Simulation summary

Q: What does GGA-PBEsol give for H on O's site in a stack of amorphous Al2O3 between Mo(110) electrodes with 6.2 more O per nm² (1.0 Å from the electrode's outer plane at interface 1, at a site bonded to 1 Al + 3 Mo, 8.9×10¹³ per cm²) (remark: one site in one model; not checked against measurements)?
A: The formation energy at the electrode's Fermi level (against H2 molecules and O2 molecules) is 3.24 eV.

Task: estimate the r2SCAN on r2SCAN+rVV10 geometries result for a freestanding (111)-oriented monoclinic HfO2 (P21/c) thin film with a thickness of 3 cation layers (H2O adsorbed on both faces, 4 per 49 Å² on each) (remark: not checked against measurements).
Answer: energy relative to the bulk monoclinic (P21/c) phase and free H2O at 0 K -98.8 meV per cation

Q: What does harmonic transition-state theory on RPBE//rev-vdW-DF2 give for the reaction MoBr4* → MoBr3* + Br* on Mo(321) (remark: it probably has a faster way to split; further bonds break past the saddle)?
A: The log10 of the forward rate constant in s⁻¹ (200 °C) is 11.7, the log10 of the forward rate constant in s⁻¹ (300 °C) is 11.9, the log10 of the forward rate constant in s⁻¹ (400 °C) is 12.0, the log10 of the backward rate constant in s⁻¹ (300 °C, per site at unit coverages) is 7.0 and the log10 of the reaction probability per collision from the gas (300 °C) is 0.0.

Task: estimate the rev-vdW-DF2 on r2SCAN+rVV10 geometries result for the reaction P-O + H2 → P-H + H-O of one molecule with one P-O bond in Si32P4O74 model of phosphosilicate glass with one phosphorus atom per eight silicon atoms (for one 1.55 Å P–O bond chosen for a low-energy transition state, attacked P bonded to 4 O, leaving O bonded to 1 P and 1 Si with a bond angle of 147°) (remark: barely checked against measurements; the glass is a bond-switching model; probably about 0.2 eV too low, to judge by coupled cluster on molecules; the highest of 2 saddles; the H passes by way of another atom; a higher saddle may lie on the way).
Answer: transition-state energy (relative to the free gas and the empty glass) 2.04 eV and activation barrier (from the molecule's lowest state beside the bond) 2.03 eV

Task: estimate the r²SCAN result for an In atom (bonded to 6 O; 3.18 Å from the defect) at an O vacancy (charge 0; the missing O was bonded to 2 In and 1 Zn; nearest metals In at 1.4 Å, In at 2.1 Å, Zn at 2.2 Å, In at 3.2 Å and Zn at 3.3 Å) in a-In–Ga–Zn–O with cation ratio In:Ga:Zn = 5:1:3 (remark: not checked against measurements; a learned potential made the glass; with the core hole its sign may differ).
Answer: initial-state In 1s binding-energy shift (relative to its element's mean in the defect-free film) -0.06 eV and initial-state In 1s binding-energy shift (relative to the same atom without the defect) 0.02 eV

Q: What does r²SCAN give for a Zn atom (with a share of the trapped electrons; neighbours O at 1.91 and 1.97 Å; nearest metal In at 2.61 Å; 3.76 Å from the defect) at interstitial H (charge -1; as a hydroxyl; nearest metals Zn at 2.4 Å, Zn at 2.4 Å, Zn at 2.6 Å, Ga at 2.7 Å and Ga at 2.8 Å) in a-In–Ga–Zn–O with cation ratio In:Ga:Zn = 1:3:6 (remark: not checked against measurements; a learned potential made the glass; metals trap two of the electrons, and in HSE06 such forms are almost never as stable as charge +1; includes a lasting rearrangement of the glass; without the cell's charged background, about 0.2 eV higher per unit of positive charge; with the core hole its sign may differ)?
A: The initial-state Zn 1s binding-energy shift (relative to its element's mean in the defect-free film) is 1.25 eV and the initial-state Zn 1s binding-energy shift (relative to the same atom without the defect) is 0.60 eV.

Task: estimate the PBE0-D3(BJ) result for the gas-phase reaction SiH2(NMe2)2 + HF → SiH2F(NMe2) + HNMe2.
Answer: magnitude of the transition state's imaginary frequency 458 cm-1, F-H distance in the transition state (breaking bond) 1.256 Å, Si-N distance in the transition state (breaking bond) 1.857 Å, N-H distance in the transition state (forming bond) 1.169 Å and Si-F distance in the transition state (forming bond) 2.278 Å

Task: estimate the r2SCAN+rVV10 result for wurtzite GaN alloyed with Ca and Hf at 16.7% and 16.7% of the cation sites, respectively ((0001) film, equibiaxial strain +2%, one SQS realization, cell contents Ga32Ca8Hf8N48) (remark: not checked against measurements).
Answer: longitudinal sound speed along c at open circuit 5.96 km/s